orthorhombic Cs4Au2PBi in Amm2, #38 by r2SCAN => E_f -0.6 eV atom⁻¹
orthorhombic Hf6Mo2WPd3 in Cmmm, #65 by r2SCAN+SOC => E_f -0.4 eV atom⁻¹